Calculated properties

Q: What does r²SCAN+rVV10 give for the removal of one surface atom as Ag(g) on initially bare Ag(100), after adsorbing 9.0 F per nm² (1.33 nm² cell) (remark: not checked against measurements; an upper bound)?
A: The removal energy at the easiest site found, with any ligands taken from the surface is 3.80 eV.

Task: estimate the RPBE ΔSCF on r²SCAN+rVV10 geometries result for a surface Ti atom (bonded to 5 N, and to Cl of the adsorbate; level with the adsorbate-free surface's top heavy atom; one of 5 alike) beside the adsorbed product of the step WCl5 → WCl4* + Cl* on bare TiN(100) (coverage 0.86 per nm²) (remark: its lab check passed, but had no case like this; may be in another magnetic state; the product may have lower forms).
Answer: Ti 2p3/2 binding energy shift relative to the substrate peak 0.18 eV

Task: estimate the optB88-vdW//rev-vdW-DF2 result for dissociation of adsorbed SiH₂I₂ into SiHI₂* and H* on Si-terminated CoSi₂(111) bearing 3.6 CO per nm² (in-plane cell area 1.12 nm²) (remark: the same calculation in rev-vdW-DF2 missed its lab check on clean surfaces' barriers; the clean surface's value is doubtful).
Answer: transition-state energy relative to that on the clean surface, both referenced to the gas phase 0.27 eV

Q: What does B3LYP-D4/C-PCM give for the first transition state in the aqueous oxidation of the Si-Si bond of SiF3-Si(OH)3 (a cluster model of silicon) by peracetic acid (3 further explicit waters, etchant at 1 mol/L, multistep oxidation; at this point: Si-O forms and H transfer)?
A: The silicon–silicon separation along the bond to the leaving group is 2.345 Å, the imag. freq. (abs. value) is 441 cm^-1, the Si···O distance for the bond being formed is 2.264 Å and the angle of the bond being formed to the leaving-group bond is 81 °.

Q: What does r²SCAN on HSE06 geometries give for a complex of Zr incorporated on the Al sublattice and La incorporated on the Al sublattice in α-alumina (charge -1, spin 1, about C1 symmetry, nucleus: O with 2 Al at 1.73 to 1.82 Å, 1 Zr at 2.09 Å and 1 La at 2.40 Å, 2.09 Å from the atom with the most spin)?
A: The ¹⁷O quadrupole coupling constant is -2.03 MHz and the integrated spin magnetization in the atom's Voronoi volume is 0.093 electrons.

Task: estimate the HSE06 on r²SCAN geometries result for heavily carbon-doped InN (P63mc, 6.25% of the indium replaced, 2.0×10²¹ dopant atoms/cm³) (neutral dopants in periodic images, cell of undoped host at r2SCAN, Cs, no SOC) (remark: not checked against measurements; the host is distorted throughout the cell; its carriers are neither clearly free nor bound).
Answer: CB velocity ratio (doped/undoped, corrected for zone folding, at the EF expected for 1 e⁻ per dopant) 0.88, conduction-band unfolding weight at the nominal Fermi energy for one electron per impurity 59 %, proportion of conduction-band wavefunction weight on C sites at EF assuming one electron per dopant 4.5 % and projected weight of the undoped conduction band on the atom to be replaced, at the level one electron per dopant would reach 2.5 %

Q: What does rev-vdW-DF2//r²SCAN+rVV10 give for the reaction H2S(g) → SH* + H* (dissociative adsorption) at the two atoms of one dimer (bare As and bare As) on clean InAs(001)-β2(2×4) (the dimer is a top one, 2.96 nm² cell) (remark: r2SCAN+rVV10 missed its lab check on barriers; the saddle may be that of another motion)?
A: The reaction barrier starting from an intermediate, E_act is 1.17 eV, the ΔETS with reactants at infinite separation as reference is 0.52 eV and the ΔE‡_rev (referenced to an intermediate) is 0.77 eV.

Q: What does HSE06-D3(BJ)//r²SCAN+rVV10 with a ωB97M-V cluster correction give for the etch step (*Ge)GeF3 + Br(g) → *Ge• + GeBrF3(g) (Br• breaking the last Ge-Ge back bond; once the site has reacted with 2 F2) on Ge(110):F with one F per top Ge (surface area of 1.36 nm² per cell) (remark: r2SCAN+rVV10 missed its lab check on barriers; semilocal DFT tends to lower or remove radicals' barriers; without the halogen atom's spin-orbit coupling)?
A: The saddle-point energy relative to the separated reactants is 0.25 eV.

Q: What does LAK on r²SCAN geometries give for a Ga atom (bonded to 5 O; 3.45 Å from the defect) at interstitial H (charge -1; as H on metal; nearest metals In at 1.8 Å, In at 2.1 Å, Ga at 2.7 Å, In at 3.2 Å and Ga at 3.4 Å) in indium gallium oxide (amorphous, 1 In per 1 Ga) (remark: such values missed their lab check; a learned potential made the glass; usually not the lowest form at this charge; includes a lasting rearrangement of the glass)?
A: The C_Q (e²qQ/h) of ⁷¹Ga is -13.3 MHz.

Q: What does r²SCAN ΔSCF on r²SCAN+rVV10 geometries give for a C atom (bonded to 3 H and C) of intact adsorbed EtCOOH on (2×2)-O_fcc/Ir(111) at θ_O = 0.25 (at a coverage of 0.98/nm²) (remark: not checked against measurements; at best metastable, as a reacted form is lower; the hole is probably overscreened in this small cell)?
A: The C 1s core-level shift vs. C bonded to 3 H and C in gaseous propanoic acid (adsorbate-free surface work function added) is -0.48 eV and the final-state (screening) part of the C 1s shift (relative to C bonded to 3 H and C in gaseous EtCOOH, after adding the adsorbate-free surface's work function) is -1.43 eV.

Q: What does r²SCAN-D4//ωB97X-D3(BJ) give for gaseous Sc(NMe2)3 (name: tris(dimethylamido)scandium) (remark: not checked against measurements)?
A: The vertical ionization potential is 6.68 eV, the AIE is 6.74 eV, the adiabatic electron affinity is 0.42 eV and the negative-ion vertical detachment energy is 0.56 eV.

Task: estimate the DFT-r2SCAN result for an O atom (bonded to 2 In, 1 Ga and 1 Zn; 3.82 Å from the defect) at interstitial H (charge +1; as a hydroxyl; nearest metals Ga at 2.4 Å, Ga at 2.6 Å, In at 2.7 Å, Ga at 2.8 Å and Ga at 3.0 Å) in amorphous 2:3:1 indium-gallium-zinc oxide (remark: such values missed their lab check; a learned potential made the glass; the sign means little, as η is near 1).
Answer: C_Q(¹⁷O) -2.48 MHz and asymmetry parameter η of the electric field gradient tensor 0.90

Q: What does harmonic transition-state theory on optB88-vdW//rev-vdW-DF2 give for the bond-breaking step HCOOH* → HCO* + OH* on Mo(321) with a pre-adsorbed (Cp) layer of 2.4 nm⁻² (in-plane cell area 1.67 nm²) (remark: the same calculation in rev-vdW-DF2 missed its lab check on clean surfaces' barriers; the layer rearranges into a lower form than its reference; the layer has a lower arrangement that the search missed)?
A: The log₁₀(k_−1/s⁻¹), reverse step, per site with θ = 1 for each reacting adsorbate, T = 300 °C is -2.2.

Task: estimate the r²SCAN+rVV10 result for a Pca2_1 ZrO₂ (111) slab in vacuum (6 cation layers) (polar axis c, with 1 × (OH⁻ added on the positive face and H⁺ added on the negative face), doped with 1 Ge for Zr per 46 Å² cell, dopants in the outermost cation layer at the polarization's positive face) (remark: not checked against measurements; sensitive to the arrangement of H; the k-mesh can miss a band edge).
Answer: IP of the P+ surface 6.47 eV, ionisation energy at the polarisation's negative face 6.31 eV, electron affinity (EA) on the face with positive polarisation charge 2.41 eV, EA (negative polar face) 2.25 eV and calculated band gap (counting any surface states) 4.1 eV

Q: What does HSE06 on r²SCAN geometries give for an In atom (bonded to 5 O and 1 H; to 6 O without the defect; 2.36 Å from the defect) at an O vacancy holding one H (charge -1; as H on metal; the missing O was bonded to 2 In and 1 Ga; nearest metals Ga at 1.6 Å, In at 2.4 Å, In at 2.5 Å, Ga at 3.2 Å and Ga at 3.4 Å) in indium gallium oxide (amorphous, 1 In per 2 Ga) (remark: such values missed their lab check, which had only other elements; a learned potential made the glass; metals trap two of the electrons, and in HSE06 such forms are almost never as stable as charge +1; includes a lasting rearrangement of the glass)?
A: The C_Q (e²qQ/h) of ¹¹⁵In is 405 MHz.

Q: What does DFT-HSE06 give for Hf on Zr's site next to Nb on Zr's site in monoclinic ZrO2 (P21/c) (charge -1, spin 1, about C1 symmetry, nucleus: O with 3 Zr at 2.13 to 2.24 Å and 1 Nb at 2.21 Å, 2.21 Å from the atom with the most spin)?
A: The Fermi contact hyperfine coupling a_iso of ¹⁷O is 0.64 MHz, the A_dip(¹⁷O) (A∥ = A_iso + 2A_dip) is -2.23 MHz, the ¹⁷O quadrupole coupling constant is -0.88 MHz, the ηQ is 0.47, the integrated spin magnetization in the atom's Voronoi volume is 0.058 electrons and the p-projected spin magnetization within the atom's PAW sphere is 0.009 electrons.